First-principles data

| compound | symmetry | case | theory | remark | result |
|---|---|---|---|---|---|
| Sr2LaCu9 | C2/m | - | WC | - | density of states N(E) averaged over approximately E_F ± 0.4 eV 0.529 states/eV per atom |
| MnRhCoGa | F-43m | - | DFT (PBEsol) | without LO-TO splitting | ω_max(Γ) 248 1/cm |
| Cd3Zn2SSe4 | Cm | - | HSE06 hybrid DFT | - | calculated maximum gap around the Fermi energy 1.680 eV; calculated gap between the highest occupied and lowest unoccupied levels 1.680 eV |
| AgInSe2 | R-3m | P substituting for In, 1 in 7 | r2SCAN meta-GGA | - | a 3.961 Å; lattice parameter c 20.02 Å; average distance from the impurity site to the 6 nearest atoms 2.799 Å; ΔV/V (per-atom volumes) 0.448 % |
| Ga5P4Sb | Cm | Ga_{i}^0, 30-atom cell, chemical potentials of the pure elements | r2SCAN meta-GGA | - | formation enthalpy 3.6 eV |
| La2Rh3ZnSi4 | P-4m2 | V_{Zn}^0, 40-atom simulation cell | r2SCAN meta-GGA | - | density of states N(E) averaged over approximately E_F ± 0.4 eV 0.603 states/eV per atom |
| As2Te3 | P-1 | Si_{As}, site fraction 1/18 | HSE06+D3(BJ) | - | substitutional energy 0.2 eV |
| RhPd3Te6 | R3 | Ni_{Pd} (site 2 of 3), site fraction 1/12 | vdW-DF2 | doubtful: it includes the strain energy of another functional's geometry | substitutional energy 0.4 eV |
| ZrSn4S2Se8 | P3m1 | V_{Se}^0 (site 1 of 8), 45-atom simulation cell | r2SCAN+D3(BJ) | - | calculated maximum gap around the Fermi energy 0.587 eV; calculated gap between the highest occupied and lowest unoccupied levels 0.587 eV |
| Al4N3P | P3m1 | Se substituting for P, 1 in 4 | r2SCAN meta-GGA | - | a 3.259 Å; lattice parameter c 10.86 Å; average distance from the impurity site to the 4 nearest atoms 2.405 Å; ΔV/V (per-atom volumes) 0.392 % |
| La2NbO5 | I4/m | neutral F interstitial, 32-atom cell, from the pure elements | SevenNet-l3i5 (machine-learned potential) | - | formation enthalpy -2.1 eV |
| (10-10)-oriented Sc6FeSe2 surface | P-62m | film thickness 19.0 Å | vdW-DF3-opt2 | doubtful: the cells may differ in a second way, such as a distortion that only some of them made, so their differences needn't come from the stated change | density of states N(E) averaged over approximately E_F ± 0.2 eV 1.048 states/eV per atom |
| BaZn2Ga6 | P4/mmm | Al_{Ga} (10-fold site), site fraction 1/24 | DFT-LDA | doubtful | density of states N(E) averaged over approximately E_F ± 0.4 eV 0.338 states/eV per atom |
| Mg3Ir2PtIn3 | P-62m | (10-10) surface, 13.2 Å film | DFT (PBEsol) | - | density of states N(E) averaged over approximately E_F ± 0.2 eV 0.404 states/eV per atom |
| C15 ErPt2 | - | - | OFR2 | not the ground state | density of states N(E) averaged over approximately E_F ± 0.4 eV 1.808 states/eV per atom; spin polarization around the Fermi energy -67.43 %; maximum spin magnetic moment on a single atom 2.603 μB |
| wurtzite GaAs | P63mc | S substituting for As, 1 in 24 | DFT (PBEsol) | doubtful | substitutional energy 0.1 eV |
| MnCoO4 | C2/m | Tc_{Mn}, site fraction 1/6 | r2SCAN+D3(BJ) | - | total magnetic moment per cell 18 μB; maximum spin magnetic moment on a single atom 2.661 μB |
| In7P2Sb5 | Cm | - | OFR2 | - | calculated gap between the highest occupied and lowest unoccupied levels 0.000 eV |
| HfTi2Al2 | P4/mbm | (100) surface, 14.7 Å film | r2SCAN meta-GGA | - | density of states N(E) averaged over approximately E_F ± 0.2 eV 1.023 states/eV per atom |
| Rb4K8SbAsBi2 | Imm2 | - | HSE06 hybrid DFT | - | calculated E_gap 0.4 eV |
| NbWRuCo5 | Pmm2 | W_{Ru}^0, 32-atom simulation cell | DFT (PBEsol) | - | density of states N(E) averaged over approximately E_F ± 0.4 eV 0.922 states/eV per atom |
| RhPt2Ge4 | C2/m | - | vdW-DF2 | - | density of states N(E) averaged over approximately E_F ± 0.2 eV 0.262 states/eV per atom |
| Zr3Ti3GeSi2 | P-62m | - | HSE06 hybrid DFT | doubtful: it includes the strain energy of another functional's geometry | heat of formation -0.9 eV/atom |
| V3Mo2Rh | P4/mmm | - | DFT (PBEsol) | - | c33 419.9 GPa; c44 42.13 GPa; polycrystalline Poisson's ratio ν (Hill average) 0.368; polycrystalline longitudinal elastic wave velocity v_l 6.131 km/s; polycrystalline transverse sound velocity 2.802 km/s; θ_D from elastic constants 391.9 K |
| Ti2Ir2SiGe | Pmn21 | - | DFT-LDA | - | calculated E_gap 0.0 eV |
| In3GaAl4SbAs7 | Pm | - | DFT (PBEsol) | - | cell volume per atom 26 Å3/atom |
| Ga5Al3N4P4 | R3m | O_{i}^0, 48-atom cell, chemical potentials of the pure elements | DFT-LDA | doubtful: it includes the strain energy of another functional's geometry | formation enthalpy -2.6 eV |
| (0001)-oriented ZrTi2Ni9 surface | R-3m | film thickness 18.7 Å | HSE06 hybrid DFT | doubtful: it includes the strain energy of another functional's geometry | surface energy 2.3 J m⁻² |
| Ni2AuCu8 | C2/m | - | EAM (force field) | - | incompressibility 112 GPa |
| (100)-oriented CaFe2SiP surface | I4mm | film thickness 3.9 Å | WC | doubtful: it includes the strain energy of another functional's geometry | surface energy 2.0 J m⁻² |
| Y2Hf2N3 | C2/m | - | HISS | - | density of states N(E) averaged over approximately E_F ± 0.4 eV 0.270 states/eV per atom |
| Hf3NbC4 | Cmmm | V_{Hf}^0 (site 1 of 2), 32-atom simulation cell | DFT (PBEsol) | doubtful: the cell's symmetry or starting geometry may have kept it from a lower structure | density of states N(E) averaged over approximately E_F ± 0.4 eV 0.244 states/eV per atom |